Simulation summary

compound  method  remark  result
Fm-3m CaF2(110) on P213 RuSi(110)  r²SCAN+rVV10  -  work of separation 0.630 J/m²; shortest distance across 1.68 Å; interface dipole -2.09 eV
hexagonal AlN(10$\bar{1}$0)/trigonal CaZn$_2$As$_2$(10$\bar{1}$1) stack  r²SCAN+rVV10  -  work of separation 1.09 J/m²; shortest distance across 2.01 Å; interface dipole 0.0951 eV
film of rhombohedral PdCoO$_2$(0001) on orthorhombic Zn$_2$PN$_3$(100)  r²SCAN+rVV10 with HSE06 band edges  this method failed a lab check: a barrier's change between two metals on one substrate  electron barrier 2.27 eV; hole barrier 1.94 eV
hexagonal Re(10$\bar{1}$0)/tetragonal Sr$_3$Ti$_2$O$_7$(001) stack  r²SCAN+rVV10  -  shortest distance across 1.93 Å; interface dipole 3.39 eV
trigonal CaZn$_2$As$_2$(0001)/cubic InP(111)A stack, fit 2  r²SCAN+rVV10  -  work of separation 1.01 J/m²; shortest distance across 2.51 Å; interface dipole 0.514 eV
Sb(0001) on Ti-ended PbTiO3(100) (tetragonal perovskite structure)  r²SCAN+rVV10  this method failed a lab check: a work of adhesion's change between two substrates  work of separation 0.440 J/m²; work of adhesion (at most twice the metal's surface energy) 0.435 J/m²; contact angle 63.4 degrees
cubic ScPdSb(100) on top of cubic ZnTe(100), fit 2  r²SCAN+rVV10 with HSE06 band edges  -  valence offset (film less substrate) 1.16 eV; conduction offset (film less substrate) -0.475 eV
Pnma BiCuS2(001) on R-3m CuAlO2(01-12)  r²SCAN+rVV10  -  work of separation 0.752 J/m²; shortest distance across 2.19 Å; interface dipole 0.373 eV
cubic CoAl$_2$O$_4$(100) on top of cubic LiF(100)  r²SCAN+rVV10 with HSE06 band edges  -  valence offset (film less substrate) 2.03 eV; conduction offset (film less substrate) -4.73 eV
hexagonal ZnO(10$\bar{1}$0) on top of rhombohedral AgScO$_2$(11$\bar{2}$0), fit 3  r²SCAN+rVV10 with HSE06 band edges  -  valence offset (film less substrate) -0.265 eV; conduction offset (film less substrate) -1.27 eV
film of cubic Ca(111) on cubic RuSi(100)  r²SCAN+rVV10 with HSE06 band edges  this method failed a lab check: a barrier's change between two metals on one substrate  electron barrier 0.432 eV; hole barrier 0.264 eV
monoclinic perovskite ScBiO$_3$  DD-RSH-CAM with spin-orbit coupling  -  computed band gap 4.2 eV
MgSe0.9375Te0.0625/In0.375Ga0.625As on InP(110)  HSE06 with spin–orbit coupling  this method failed a lab check: barrier for electrons  electron barrier from the first layer into the second -1.04 eV
rhombohedral KPrS$_2$(10$\bar{1}$4) on top of hexagonal MoTe$_2$(0001)  r²SCAN+rVV10 with HSE06 band edges  4f levels left out  valence offset (film less substrate) -0.377 eV; conduction offset (film less substrate) 1.49 eV
film of cubic TiN(100) on hexagonal Ba$_4$Ta$_2$O$_9$(0001)  r²SCAN+rVV10 with HSE06 band edges  this method failed a lab check: a barrier's change between two metals on one substrate  electron barrier 3.70 eV; hole barrier 1.90 eV
tetragonal TaNi$_2$(110)/cubic AlP(110) stack  r²SCAN+rVV10  -  shortest distance across 2.31 Å; interface dipole 0.184 eV
film of cubic InTe(110) on cubic Y$_2$O$_3$(110)  r²SCAN+rVV10 with HSE06 band edges  this method failed a lab check: a barrier's change between two metals on one substrate  electron barrier 1.87 eV; hole barrier 3.81 eV
film of cubic HoS(100) on cubic GaAs(100), fit 2  r²SCAN+rVV10 with HSE06 band edges  this method failed a lab check: a barrier's change between two metals on one substrate; 4f levels left out  electron barrier 0.722 eV; hole barrier 0.584 eV
film of a-Ta$_{0.6}$Al$_{0.4}$O$_{2.1}$ on 4H-SiC  dielectric-dependent PBE0  a learned potential made the glass  computed insulator gap 6.37 eV
C2 Ni5Ge3(100) on I4/mmm Ca4As2O(001)  r²SCAN+rVV10  -  shortest distance across 2.34 Å; interface dipole 1.69 eV
orthorhombic GeSe(001)/cubic La$_2$Hf$_2$O$_7$(110) stack  r²SCAN+rVV10  -  work of separation 0.632 J/m²; shortest distance across 1.88 Å; interface dipole 1.53 eV
Fm-3m Li2S(111) on F-43m InP(111)A, fit 3  r²SCAN+rVV10 with HSE06 band edges  -  valence offset (film less substrate) -1.67 eV; conduction offset (film less substrate) 1.27 eV
F-43m CdSe(111)A on R-3m Bi2Te3(0001)  r²SCAN+rVV10 with HSE06 band edges  -  valence offset (film less substrate) 0.246 eV; conduction offset (film less substrate) 1.37 eV
orthorhombic Zr$_3$AlN(010)/cubic ZrN(100) stack  r²SCAN+rVV10  -  work of separation 2.52 J/m²; shortest distance across 2.30 Å; contact potential 1.69 eV